formula	system	theory	remark	transition level below conduction band (+1/-1) [eV]
Cl_O defect in a-In-Zn-O (In/Zn = 1/1)	at an O site originally bonded to In at 2.08 Å, In at 2.12 Å, In at 2.15 Å	HSE06 (relaxed in HSE06)	a learned potential made the glass; not checked against measurements; one site in one model; one of its charges may have a lower form; may include the glass's own relaxation; includes a lasting rearrangement of the glass	-0.66